Computed values

When Si on Hf's site in monoclinic HfO2 [P21/c] (charge -1, spin 1/2, about C1 symmetry, nucleus: O with 1 Si at 1.67 Å and 2 Hf at 2.10 to 2.18 Å, 1.67 Å from the atom with the most spin) is calculated with r²SCAN on HSE06 geometries, the ¹⁷O quadrupolar coupling constant CQ is -2.81 MHz and the site spin magnetisation (Voronoi-cell integration) is 0.052 electrons.
We ran r²SCAN on HSE06 geometries on substitutional gallium on the silicon site in α-quartz silica [P3_221] (charge +1, spin 1, about C1 symmetry, nucleus: O with 2 Si at 1.59 to 1.64 Å, 2.56 Å from the atom with the most spin) (remark: HSE06, which gave the structure, may spread the hole too far) and found that its ¹⁷O quadrupolar coupling constant CQ is -4.80 MHz and its site spin magnetisation (Voronoi-cell integration) is 0.055 electrons.
We ran HSE06 on an interstitial copper atom in alpha-alumina (charge 0, spin 1/2, about C1 symmetry, nucleus: O with 3 Al at 1.80 to 1.89 Å and 1 Cu at 2.03 Å, 2.45 Å from the atom with the most spin) (remark: this charge is never the stable one; the sign means little, as η is near 1) and found that its ¹⁷O quadrupolar coupling constant CQ is -2.27 MHz and its asymmetry parameter of the electric-field-gradient (EFG) tensor is 0.94.
We ran r²SCAN on HSE06 geometries on Ge on Zr's site in monoclinic ZrO2 [P21/c] (charge -1, spin 1/2, about C1 symmetry, nucleus: O with 3 Zr at 2.10 to 2.17 Å, 2.57 Å from the atom with the most spin) (remark: this charge is never the stable one) and found that its ¹⁷O quadrupolar coupling constant CQ is 0.54 MHz and its site spin magnetisation (Voronoi-cell integration) is 0.072 electrons.